DFT results

Task: estimate the optB88-vdW on rev-vdW-DF2 geometries result for an ordered monolayer of the carboxylic acid C13H26O2 (R-COOH → RCOO* + ½ H2, R = dodecyl) on bare TiN(100) (3.2 molecules per nm², 2 per cell) (remark: this kind of calculation missed its lab check; such changes were mostly too negative; noisy by about 0.05 eV).
Answer: change in work function after coating (Δφ) 0.24 eV

Task: estimate the rev-vdW-DF2 result for an ordered monolayer of the carboxylic acid C9H18O2 (R-COOH → RCOO* + H*, R = octyl, H* on a surface anion) on bare anatase TiO2(101) (2.58 molecules per nm², 1 per cell) (remark: this kind of calculation missed its lab check; such changes were mostly too negative).
Answer: work function shift relative to the uncoated surface, from the vacuum potential step in the absence of band bending -1.35 eV

Q: What does optB88-vdW on rev-vdW-DF2 geometries give for an ordered monolayer of the phosphonic acid C12H11O3P (R-PO(OH)2 → RPO3H* + ½ H2, R = biphenyl-4-yl) on clean Cu(111) (3.64 molecules per nm², 1 per cell) (remark: this kind of calculation missed its lab check; such changes were mostly too negative; noisy by about 0.05 eV)?
A: The change in work function after coating (Δφ) is -0.94 eV.

Task: estimate the optB88-vdW on rev-vdW-DF2 geometries result for an ordered monolayer of the carboxylic acid C5H10O2 (R-COOH → RCOO* + ½ H2, R = butyl) on clean Co(0001) (4.76 molecules per nm², 1 per cell) (remark: this kind of calculation missed its lab check; such changes were mostly too negative; noisy by about 0.05 eV).
Answer: change in work function after coating (Δφ) -1.58 eV